First-principles data

Compound	Symmetry	Case	Functional	Remark	Result
Ge2ZrF8	C2/m	+0.5% uniaxial strain along [010]	rev-vdW-DF2	-	hole eff. mass (directional harmonic avg.) 1.518 m0; strain energy per atom 0.090 meV/atom; applied uniaxial stress (σ > 0 for tension) 0.526 GPa
MgCl2	-	atomically thin sheet, under an in-plane biaxial strain of -0.5%	TASK	-	hole eff. mass (directional harmonic avg.) 1.071 m0
Ba2InKBr6	R3, no. 146	-	DFT-PBEsol	-	hole eff. mass (directional harmonic avg.) 4.636 m0
C8H26Al2N4	P-1, no. 2	3 GPa	r2SCAN+D3(BJ)	doubtful	hole eff. mass (directional harmonic avg.) 3.180 m0
HfAl2ZnN4	I-42m, no. 121	-	DFT-HSE06	doubtful	hole eff. mass (directional harmonic avg.) 1.632 m0
PtSe5SF2	P1	-	r2SCAN+rVV10	-	hole eff. mass (directional harmonic avg.) 0.922 m0
Ga2STe2	C2/m, no. 12	+3.6% [001]/[010] shear strain	r2SCAN+D3(BJ)	-	hole eff. mass (directional harmonic avg.) 0.409 m0; strain energy per atom 1.062 meV/atom; shearing stress 0.304 GPa
SrKSb	P4/nmm, no. 129	-	DFT (LDA)	doubtful	hole eff. mass (directional harmonic avg.) 1.188 m0